Simulation summary

Task: estimate the HSE06+D3 result for GeSeSO$_{8}$ [Cm] (remark: doubtful: it relaxed to a cell whose proportions differ from the given one's by over 8%).
Answer: atomic volume 13.9 Å³/atom

Task: estimate the rVV10 result for TiTeHBr [R3m] (remark: without LO-TO splitting).
Answer: highest optical phonon frequency at Γ 877 cm^-1

Task: estimate the DFT-PBEsol result for Na$_{2}$GeN$_{2}$ [I4/mmm] (remark: doubtful).
Answer: hole effective mass (harmonic mean over directions) 1.791 m0

Task: estimate the PET-OMAD-S (machine-learned potential) result for Pd4TeSe7 [P3m1].
Answer: Hill shear modulus 21.86 GPa, aggregate Young's modulus Y (VRH) 59.49 GPa, highest phonon frequency at q = 0 for the cell used in the calculation 221.8 cm^-1, E$_{mix}$ (ref. PdTe$_{2}$ and PdSe$_{2}$, both P-3m1) 2.437 meV/atom, isotropic Poisson ratio (VRH) 0.361 and v$_{L}$ (polycrystal) 3.593 km s⁻¹

Task: estimate the DFT-PBEsol result for CuNi$_{2}$Co [R-3m].
Answer: calculated bandgap 0.00 eV

Task: estimate the DFT-HSE06 result for K$_{2}$SCl$_{4}$IBr [I4].
Answer: calculated bandgap 2.16 eV

Task: estimate the AM05 result for Lu10PN [P2/m].
Answer: near-Fermi-level density of states (DOS, window half-width ≈ 0.4 eV) 1.021 states/eV per atom

Q: What does optB88-vdW give for Cu$_{3}$Si [Pm-3m] (on the lattice of Cu3Ge) (remark: without LO-TO splitting)?
A: The highest optical phonon frequency at Γ is 212 cm^-1.

Task: estimate the DFT-r2SCAN result for PbLi$_{2}$O$_{3}$ [C2/c].
Answer: lowest zone-center optical phonon frequency (negative if imaginary) 59.23 cm^-1, direction-averaged lattice contribution to the thermal conductivity at 300 K 6.131 W/(m K) and isotopically pure lattice thermal conductivity κ$_{pure}$ at 300 K, averaged over x, y and z 6.151 W/(m K)

Q: What does r2SCAN+D3(BJ)-ATM give for RbScTeSe [P1]?
A: The enthalpy of formation is -1.67 eV/atom.

Q: What does r2SCAN+D3(BJ) give for Sn$_{3}$TiSe$_{8}$ [P2/m] (+2.4% uniaxial strain along [100]) (remark: without LO-TO splitting)?
A: The highest optical phonon frequency at Γ is 273 cm^-1.

Q: What does DFT-HSE06 give for CdPb$_{2}$S$_{3}$ [Immm] (+3% biaxial strain in the (001) plane)?
A: The lowest zone-center optical phonon frequency (negative if imaginary) is -86.20 cm^-1.